TiTaNi2Si2 (Amm2); PBEsol; density of states within about 0.2 eV of the Fermi energy: 0.622 states/eV per atom; isotropic shear modulus μ (Hill approximation): 54.77 GPa; Young's modulus (Voigt–Reuss–Hill average): 148.9 GPa; ν (Hill average): 0.360; polycrystalline longitudinal sound velocity: 5.477 km s⁻¹; transverse elastic wave velocity in the polycrystal: 2.564 km s⁻¹
LiC12 (P6/mmm), sheet, 1 layer; r2SCAN+D3(BJ); density of states within about 0.2 eV of the Fermi energy: 0.160 states/eV per atom